vacuum-separated HfO₂ (112) slab containing 8 cation planes and constructed from the tetragonal structure (space group P42/nmc), indexing cell 3.6 Å × 3.6 Å × 5.2 Å, HF uptake of 3 per 36 Å² per side
functional: PBEsol on r2SCAN+rVV10 geometries
remark: not checked against measurements; it may have no barrier to the lower form; only metastable
surface energy σ (mean of both faces, relative to the crystal and free HF at 0 K): -0.96 J m-2
total energy referenced to the bulk monoclinic (P21/c) crystal and isolated HF molecules at T = 0 K: -136.8 meV per cation
reaction energy per HF taken up by the bare film (negative if exothermic): -2.013 eV

substrate-free Hf₀.₅Zr₀.₅O₂ film with a thickness of 6 cation layers, cut parallel to the (100) plane of the polar Pca21 crystal, 1 H₂O adsorbed for every 26 Å² of each face, alternately stacked Hf and Zr planes, polar direction parallel to c
functional: one-shot HSE06 on r2SCAN+rVV10 orbitals and geometries
remark: the same calculation in r2SCAN+rVV10 missed its lab check
surface energy σ (mean of both faces, relative to the crystal and free H2O at 0 K): 0.39 J m-2
reaction energy per H₂O taken up by the bare film (negative if exothermic): -1.683 eV

cubic Ta [Im3̄m], (7 7 2̄) surface plane, off-cut from (110), not reconstructed
functional: RPBE on rescaled PBEsol geometries
remark: not checked against measurements
surface energy σ: 2.41 J m-2

orthorhombic RhSi [Pnma], (111) face, outer planes as cut: Si/Rh/Si2/Rh at depths of 0.0/0.2/0.3/0.4 Å, axes: 5.6 × 3.1 × 6.4 Å
functional: rev-vdW-DF2
remark: not checked against measurements
surface energy σ (at mid-range chemical potentials): 1.88 J m-2
surface energy σ (Si-poor limit): 2.06 J m-2
surface energy σ (Si-rich limit): 1.69 J m-2

cubic AlNi [Pm3̄m], (210) face, outer planes as cut: Al/Ni/Al/Ni at depths of 0.0/0.6/1.3/1.9 Å
functional: optB88-vdW//rev-vdW-DF2
remark: not checked against measurements
surface energy σ (at mid-range chemical potentials): 1.85 J m-2

freestanding (110)-oriented monoclinic ZrO₂ (P21/c) thin film with a thickness of 6 cation layers, clean surface
functional: LDA on r2SCAN+rVV10 geometries
remark: not checked against measurements
surface energy σ (mean of both faces): 1.55 J m-2
energy with respect to the bulk monoclinic (P21/c) phase: 622.7 meV per cation
absolute vacuum-level difference between the two surfaces: 0.00 eV

a free-standing (-201) film of 6 cation layers cut from β (C2/m) Ga2O3, indexed on a 12.2 × 3.0 × 5.8 Å cell, 2×1 cell, with 2 H2O taken up on each face per 45 Å² cell
functional: r2SCAN on r2SCAN+rVV10 geometries
remark: the same calculation in r2SCAN+rVV10 missed its lab check
surface energy σ (mean of both faces, relative to the crystal and free H2O at 0 K): -0.01 J m-2
reaction energy per H₂O taken up by the bare film (negative if exothermic): -1.527 eV

ZrSi2 [Cmcm], (131) surface, outer planes as cut: Si/Zr/Si2/ZrSi at depths of 0.0/0.1/0.2/0.4 Å, axes: 3.7 × 14.8 × 3.7 Å
functional: r2SCAN+rVV10//rev-vdW-DF2
remark: not checked against measurements
surface energy σ: 1.83 J m-2